Simulation summary

| formula | space group | case | method | remark | result |
|---|---|---|---|---|---|
| C | #227 | carbon vacancies, charge +2, no free-carrier scattering, 1e20 defects/cm³ | r2SCAN + T-matrix and Boltzmann transport | this method missed its lab check on dopants that give free carriers; a lower structure may have been missed; this charge state may not be the stable one | average rate of phonon scattering by defects at 4 THz 0.63 ns⁻¹; average rate of phonon scattering by defects at 6 THz 3.5 ns⁻¹; average rate of phonon scattering by defects at 8 THz 12 ns⁻¹; average rate of phonon scattering by defects at 12 THz 100 ns⁻¹; average rate of phonon scattering by defects at 16 THz 230 ns⁻¹; average rate of phonon scattering by defects at 24 THz 140 ns⁻¹ |
| 4H-SiC | - | Cd(Si) defect, 4H polytype, hexagonal (h) Si site, charge -2, no free-carrier scattering, 1e20 defects/cm³ | HSE06 (partly with r2SCAN force constants) + T-matrix and Boltzmann transport | the same calculation in r2SCAN missed its lab check on dopants that give free carriers; the defect's scattering is probably a little low; from a small supercell, whose images affect the defect strongly | average rate of phonon scattering by defects at 2 THz 1.3 ns⁻¹; average rate of phonon scattering by defects at 3 THz 20 ns⁻¹; average rate of phonon scattering by defects at 4 THz 650 ns⁻¹; average rate of phonon scattering by defects at 6 THz 75 ns⁻¹; average rate of phonon scattering by defects at 8 THz 71 ns⁻¹; average rate of phonon scattering by defects at 12 THz 91 ns⁻¹ |
| AlN | - | Cr(Al) defect, charge +1, 2 unpaired electrons, no free-carrier scattering, 1e20 defects/cm³ | PBEsol (partly with r2SCAN force constants) + T-matrix and Boltzmann transport | the same calculation in r2SCAN missed its lab check on dopants that give free carriers; the defect's scattering is probably a little low; leaves out scattering by the defect's spin or reorientation | average rate of phonon scattering by defects at 2 THz 0.28 ns⁻¹; average rate of phonon scattering by defects at 3 THz 1.8 ns⁻¹; average rate of phonon scattering by defects at 4 THz 9.3 ns⁻¹; average rate of phonon scattering by defects at 6 THz 110 ns⁻¹; average rate of phonon scattering by defects at 8 THz 66 ns⁻¹; average rate of phonon scattering by defects at 12 THz 59 ns⁻¹ |
| monoclinic Ga₂O₃ | - | P(O) defect, threefold (two tetrahedral Ga neighbors) O site, charge -1, P relaxed off the site, no free-carrier scattering, 1e20 defects/cm³ | PBEsol (partly with r2SCAN force constants) + T-matrix and Boltzmann transport | the same calculation in r2SCAN missed its lab check on dopants that give free carriers; the defect's scattering is probably a little low; the longest shear waves are probably too slow | average rate of phonon scattering by defects at 1 THz 1.5 ns⁻¹ |
| zinc-blende Ge₀.₅Si₀.₅ | - | P(Ge) defect, ordered model, charge +1, no free-carrier scattering, 1e20 defects/cm³ | HSE06 (partly with r2SCAN force constants) + T-matrix and Boltzmann transport | the same calculation in r2SCAN missed its lab check on dopants that give free carriers; the real, disordered material conducts heat much less well | average rate of phonon scattering by defects at 0.5 THz 0.0034 ns⁻¹; average rate of phonon scattering by defects at 1 THz 0.056 ns⁻¹; average rate of phonon scattering by defects at 1.5 THz 0.30 ns⁻¹; average rate of phonon scattering by defects at 2 THz 1.1 ns⁻¹; average rate of phonon scattering by defects at 3 THz 15 ns⁻¹; average rate of phonon scattering by defects at 4 THz 54 ns⁻¹ |
| MgO | - | N(O) defect, charge -1, no free-carrier scattering, 1e20 defects/cm³ | PBEsol (partly with r2SCAN force constants) + T-matrix and Boltzmann transport | the same calculation in r2SCAN missed its lab check on dopants that give free carriers; the defect's scattering is probably a little low | average rate of phonon scattering by defects at 2 THz 0.0059 ns⁻¹; average rate of phonon scattering by defects at 3 THz 0.11 ns⁻¹; average rate of phonon scattering by defects at 4 THz 0.65 ns⁻¹; average rate of phonon scattering by defects at 6 THz 6.5 ns⁻¹; average rate of phonon scattering by defects at 8 THz 34 ns⁻¹; average rate of phonon scattering by defects at 12 THz 74 ns⁻¹ |
| c-BN | - | Ta(B) defect, charge +2, no free-carrier scattering, 1e20 defects/cm³ | PBEsol (partly with r2SCAN force constants) + T-matrix and Boltzmann transport | the same calculation in r2SCAN missed its lab check on dopants that give free carriers; the defect's scattering is probably a little low; from a small supercell, whose images affect the defect strongly | average rate of phonon scattering by defects at 3 THz 65 ns⁻¹; average rate of phonon scattering by defects at 4 THz 1100 ns⁻¹; average rate of phonon scattering by defects at 6 THz 61 ns⁻¹; average rate of phonon scattering by defects at 8 THz 65 ns⁻¹; average rate of phonon scattering by defects at 12 THz 120 ns⁻¹; average rate of phonon scattering by defects at 16 THz 140 ns⁻¹ |
| ZnO | - | Mg(Zn) defect, neutral, 1e20 defects/cm³ | r2SCAN + T-matrix and Boltzmann transport | this method missed its lab check; the longest shear waves are probably too slow | average rate of phonon scattering by defects at 0.5 THz 0.0070 ns⁻¹; average rate of phonon scattering by defects at 1 THz 0.094 ns⁻¹ |
| GaN | - | F(N) defect, charge +2, no free-carrier scattering, 1e20 defects/cm³ | r2SCAN + T-matrix and Boltzmann transport | this method missed its lab check on dopants that give free carriers; the defect's scattering is probably a little low | average rate of phonon scattering by defects at 1 THz 0.059 ns⁻¹; average rate of phonon scattering by defects at 1.5 THz 0.35 ns⁻¹; average rate of phonon scattering by defects at 2 THz 1.5 ns⁻¹; average rate of phonon scattering by defects at 3 THz 44 ns⁻¹; average rate of phonon scattering by defects at 4 THz 82 ns⁻¹; average rate of phonon scattering by defects at 6 THz 71 ns⁻¹ |
| GaAs | - | H(As) defect, neutral, H relaxed off the site, like an interstitial beside a vacancy, 1e20 defects/cm³ | HSE06 (partly with r2SCAN force constants) + T-matrix and Boltzmann transport | the same calculation in r2SCAN missed its lab check; from a small supercell, whose images affect the defect strongly; rough, as an atom is too loosely held to be harmonic | average rate of phonon scattering by defects at 0.5 THz 0.59 ns⁻¹; average rate of phonon scattering by defects at 1 THz 19 ns⁻¹; average rate of phonon scattering by defects at 1.5 THz 160 ns⁻¹; average rate of phonon scattering by defects at 2 THz 98 ns⁻¹; average rate of phonon scattering by defects at 3 THz 94 ns⁻¹; average rate of phonon scattering by defects at 4 THz 190 ns⁻¹ |
| alpha-Al₂O₃ | #167 | Pt(Al) defect, charge +1, no free-carrier scattering, 1e20 defects/cm³ | r2SCAN + T-matrix and Boltzmann transport | this method missed its lab check on dopants that give free carriers; the defect's scattering is probably a little low | average rate of phonon scattering by defects at 2 THz 4.0 ns⁻¹; average rate of phonon scattering by defects at 3 THz 34 ns⁻¹; average rate of phonon scattering by defects at 4 THz 230 ns⁻¹; average rate of phonon scattering by defects at 6 THz 210 ns⁻¹; average rate of phonon scattering by defects at 8 THz 120 ns⁻¹; average rate of phonon scattering by defects at 12 THz 120 ns⁻¹ |
| InAs | - | indium vacancies, charge -3, no free-carrier scattering, 1e20 defects/cm³ | r2SCAN + T-matrix and Boltzmann transport | this method missed its lab check on dopants that give free carriers; the defect's scattering is probably a little low; the host's gap nearly or wholly closes in this functional; a lower structure may have been missed; this charge state may not be the stable one | average rate of phonon scattering by defects at 0.5 THz 0.67 ns⁻¹; average rate of phonon scattering by defects at 1 THz 23 ns⁻¹; average rate of phonon scattering by defects at 1.5 THz 73 ns⁻¹; average rate of phonon scattering by defects at 2 THz 110 ns⁻¹ |
| cassiterite (SnO₂) | - | tin vacancies, charge -4, no free-carrier scattering, 1e20 defects/cm³ | PBEsol (partly with r2SCAN force constants) + T-matrix and Boltzmann transport | the same calculation in r2SCAN missed its lab check on dopants that give free carriers; the defect's scattering is probably a little low; the change in the bonds probably reaches beyond the atoms calculated; a lower structure may have been missed; this charge state may not be the stable one | average rate of phonon scattering by defects at 1.5 THz 12 ns⁻¹; average rate of phonon scattering by defects at 2 THz 61 ns⁻¹; average rate of phonon scattering by defects at 3 THz 140 ns⁻¹; average rate of phonon scattering by defects at 4 THz 210 ns⁻¹; average rate of phonon scattering by defects at 6 THz 170 ns⁻¹; average rate of phonon scattering by defects at 8 THz 150 ns⁻¹ |
| Si | - | vanadium interstitial defect, charge +2, 3 unpaired electrons, no free-carrier scattering, 1e20 defects/cm³ | PBEsol (partly with r2SCAN force constants) + T-matrix and Boltzmann transport | the same calculation in r2SCAN missed its lab check on dopants that give free carriers; leaves out scattering by the defect's spin or reorientation | average rate of phonon scattering by defects at 1 THz 0.13 ns⁻¹; average rate of phonon scattering by defects at 1.5 THz 0.72 ns⁻¹; average rate of phonon scattering by defects at 2 THz 2.5 ns⁻¹; average rate of phonon scattering by defects at 3 THz 18 ns⁻¹; average rate of phonon scattering by defects at 4 THz 75 ns⁻¹; average rate of phonon scattering by defects at 6 THz 120 ns⁻¹ |
| alpha-BeO | - | Li(Be) defect, charge -1, no free-carrier scattering, 1e20 defects/cm³ | PBEsol (partly with r2SCAN force constants) + T-matrix and Boltzmann transport | the same calculation in r2SCAN missed its lab check on dopants that give free carriers; the defect's scattering is probably a little low | average rate of phonon scattering by defects at 3 THz 0.32 ns⁻¹; average rate of phonon scattering by defects at 4 THz 1.1 ns⁻¹; average rate of phonon scattering by defects at 6 THz 7.8 ns⁻¹; average rate of phonon scattering by defects at 8 THz 47 ns⁻¹; average rate of phonon scattering by defects at 12 THz 62 ns⁻¹; average rate of phonon scattering by defects at 16 THz 53 ns⁻¹ |
| ZnInGaO₄ | #160 | Mg(Ga) defect, ordered model, charge -1, no free-carrier scattering, 1e20 defects/cm³ | HSE06 (partly with r2SCAN force constants) + T-matrix and Boltzmann transport | the same calculation in r2SCAN missed its lab check on dopants that give free carriers; the defect's scattering is probably a little low; the real, disordered material conducts heat much less well | average rate of phonon scattering by defects at 0.5 THz 0.0055 ns⁻¹; average rate of phonon scattering by defects at 1 THz 0.079 ns⁻¹; average rate of phonon scattering by defects at 1.5 THz 0.36 ns⁻¹; average rate of phonon scattering by defects at 2 THz 1.1 ns⁻¹; average rate of phonon scattering by defects at 3 THz 22 ns⁻¹; average rate of phonon scattering by defects at 4 THz 11 ns⁻¹ |
| m-ZrO₂ | - | Hᵢ defect, charge +1, no free-carrier scattering, 1e20 defects/cm³ | HSE06 (partly with r2SCAN force constants) + T-matrix and Boltzmann transport | the same calculation in r2SCAN missed its lab check on dopants that give free carriers; the defect's scattering is probably a little low; the host's anharmonic force constants fit less well than usual | average rate of phonon scattering by defects at 1.5 THz 0.24 ns⁻¹; average rate of phonon scattering by defects at 2 THz 0.79 ns⁻¹; average rate of phonon scattering by defects at 3 THz 5.8 ns⁻¹; average rate of phonon scattering by defects at 4 THz 18 ns⁻¹; average rate of phonon scattering by defects at 6 THz 37 ns⁻¹; average rate of phonon scattering by defects at 8 THz 45 ns⁻¹ |
| AlSb | F-43m | P on Al's site, neutral, 1e20 defects/cm³ | PBEsol (partly with r2SCAN force constants) + T-matrix and Boltzmann transport | the same calculation in r2SCAN missed its lab check; from a small supercell, whose images affect the defect strongly | average rate of phonon scattering by defects at 0.5 THz 0.76 ns⁻¹; average rate of phonon scattering by defects at 1 THz 39 ns⁻¹; average rate of phonon scattering by defects at 1.5 THz 120 ns⁻¹; average rate of phonon scattering by defects at 2 THz 49 ns⁻¹; average rate of phonon scattering by defects at 3 THz 18 ns⁻¹ |
| AlAs | - | Znᵢ defect, charge +2, no free-carrier scattering, 1e20 defects/cm³ | HSE06 (partly with r2SCAN force constants) + T-matrix and Boltzmann transport | the same calculation in r2SCAN missed its lab check on dopants that give free carriers; the defect's scattering is probably a little low | average rate of phonon scattering by defects at 0.5 THz 0.015 ns⁻¹; average rate of phonon scattering by defects at 1 THz 0.34 ns⁻¹; average rate of phonon scattering by defects at 1.5 THz 3.1 ns⁻¹; average rate of phonon scattering by defects at 2 THz 31 ns⁻¹; average rate of phonon scattering by defects at 3 THz 80 ns⁻¹; average rate of phonon scattering by defects at 4 THz 79 ns⁻¹ |
| bixbyite In2O3 | Ia-3 | Cu on In's site, S6-symmetric In site, neutral, 2 unpaired electrons, 1e20 defects/cm³ | r2SCAN + T-matrix and Boltzmann transport | this method missed its lab check; leaves out scattering by the defect's spin or reorientation | average rate of phonon scattering by defects at 0.5 THz 0.011 ns⁻¹; average rate of phonon scattering by defects at 1 THz 0.15 ns⁻¹; average rate of phonon scattering by defects at 1.5 THz 0.69 ns⁻¹; average rate of phonon scattering by defects at 2 THz 2.1 ns⁻¹; average rate of phonon scattering by defects at 3 THz 22 ns⁻¹; average rate of phonon scattering by defects at 4 THz 33 ns⁻¹ |
| zinc-blende AlP | #216 | B(Al) defect, neutral, 1e20 defects/cm³ | HSE06 (partly with r2SCAN force constants) + T-matrix and Boltzmann transport | the same calculation in r2SCAN missed its lab check | average rate of phonon scattering by defects at 1 THz 0.057 ns⁻¹; average rate of phonon scattering by defects at 1.5 THz 0.33 ns⁻¹; average rate of phonon scattering by defects at 2 THz 1.3 ns⁻¹; average rate of phonon scattering by defects at 3 THz 11 ns⁻¹; average rate of phonon scattering by defects at 4 THz 48 ns⁻¹; average rate of phonon scattering by defects at 6 THz 110 ns⁻¹ |
| Ge | - | Si(Ge) defect, neutral, 1e20 defects/cm³ | r2SCAN + T-matrix and Boltzmann transport | this method missed its lab check | average rate of phonon scattering by defects at 0.5 THz 0.0042 ns⁻¹; average rate of phonon scattering by defects at 1 THz 0.073 ns⁻¹; average rate of phonon scattering by defects at 1.5 THz 0.46 ns⁻¹; average rate of phonon scattering by defects at 2 THz 3.5 ns⁻¹; average rate of phonon scattering by defects at 3 THz 25 ns⁻¹; average rate of phonon scattering by defects at 4 THz 35 ns⁻¹ |